Computed values

the transition state for diffusion of F into the Si-terminated NiSi2(111) surface, the most weakly bound atom of an adsorbed layer of 5.9 F atoms/nm² (3 per cell), with the others left on the surface, between its most stable site up to 2.58 Å deep and that 2.58 to 5.16 Å deep by rev-vdW-DF2 (remark: a whole plane shifted sideways, so it may depend on the slab's size) => signed vertical distance of F above the clean slab's top atoms -4.28 Å, F–Si NN distance 1.77 Å, F–Ni NN distance 2.15 Å, distance between F and its nearest F neighbour in the adsorbed layer 6.89 Å, Bader net atomic charge Q(F) -0.97 e